Computed values

Compound, System, Functional, Remark, Result
a-InGaO (In:Ga = 1:1), "O atom (bonded to 1 In and 2 Ga; 2.48 Å from the defect) at an O vacancy (charge 0; the missing O was bonded to 3 In and 1 Ga; nearest metals In at 1.7 Å, Ga at 1.8 Å, In at 2.2 Å, In at 2.6 Å and Ga at 3.0 Å)", HSE06 on r2SCAN geometries, such values missed their lab check; a learned potential made the glass, ¹⁷O quadrupolar coupling constant C_Q 5.95 MHz
a-GaZnO (Ga:Zn = 1:5), "O atom (bonded to 4 Zn at 1.94 to 2.03 Å), undefected host, quenched structure no. 3", DFT-r2SCAN, such values missed their lab check; a learned potential made the glass, ¹⁷O quadrupolar coupling constant C_Q 1.98 MHz; quadrupolar asymmetry 0.78
amorphous indium gallium zinc oxide with an atomic ratio of In:Ga:Zn = 5:1:6, "O atom (bonded to 2 In and 2 Zn; to 2 In and 1 Zn without the defect; 3.92 Å from the defect) at an O vacancy holding one H (charge -1; as H on metal; the missing O was bonded to 3 In and 1 Ga; nearest metals In at 2.2 Å, In at 2.6 Å, Ga at 2.7 Å, In at 2.8 Å and In at 3.3 Å)", LAK on r2SCAN geometries, "such values missed their lab check; a learned potential made the glass; it may ionize in a larger cell; metals trap two of the electrons, and in HSE06 such forms are almost never as stable as charge +1", ¹⁷O quadrupolar coupling constant C_Q 2.49 MHz
a-InZnO (In:Zn = 2:1), "O atom (bonded to 3 In and 1 Zn at 1.98 to 2.33 Å), undefected host, quenched structure no. 5", DFT-r2SCAN, "such values missed their lab check; a learned potential made the glass; the sign means little, as η is near 1", ¹⁷O quadrupolar coupling constant C_Q -3.01 MHz; quadrupolar asymmetry 0.94